First-principles data

Ti(N(CH3)2)2Cp adsorbed on Al-terminated γ-TiAl(110) | rev-vdW-DF2 | longest C-C bond length within the adsorbate: 1.42 Å
cyclo[CH₂CH₂CH₂CH₂CH₂CH₂] ring on the Ru/Si termination of CsCl-type RuSi(110) | rev-vdW-DF2 | longest C-C bond length within the adsorbate: 1.53 Å